According to Boltzmann equation in PET-MAD, on a structure that the potential relaxed and DFT didn't, LiGaAs (P-3m1) (temperature: 300) has a wave-like tunneling fraction of κL at 300 K from the Boltzmann transport equation with a machine learning potential of 1.54 %, a proportion of heat-carrying phonon scattering due to 4-phonon interactions at 300 K (Peierls-Boltzmann equation, machine-learning force field) of 7.1 %, a MLIP-BTE mean free path Λ50 at 50% thermal conductivity accumulation at 300 K of 78.0 nm, a lattice thermal conductivity along the a axis at 300 K from the Boltzmann transport equation with a machine learning interatomic potential of 8.86 W/m-K, a κ_lat along the b axis at 300 K from the phonon Boltzmann equation with a machine-learned potential of 8.86 W/m-K and a lattice thermal conductivity along [001] at 300 K obtained by solving the BTE with MLIP force constants of 8.64 W/m-K.

According to Boltzmann equation in PET-OMat, on a structure that the potential relaxed and DFT didn't, BaThV2O6 (P21/m) (temperature: 300) has a wave-like tunneling fraction of κL at 300 K from the Boltzmann transport equation with a machine learning potential of 13.71 %, a proportion of heat-carrying phonon scattering due to 4-phonon interactions at 300 K (Peierls-Boltzmann equation, machine-learning force field) of 6.3 %, a MLIP-BTE mean free path Λ50 at 50% thermal conductivity accumulation at 300 K of 24.8 nm, a lattice thermal conductivity along the a axis at 300 K from the Boltzmann transport equation with a machine learning interatomic potential of 2.87 W/m-K, a κ_lat along the b axis at 300 K from the phonon Boltzmann equation with a machine-learned potential of 4.10 W/m-K and a lattice thermal conductivity along [001] at 300 K obtained by solving the BTE with MLIP force constants of 2.86 W/m-K.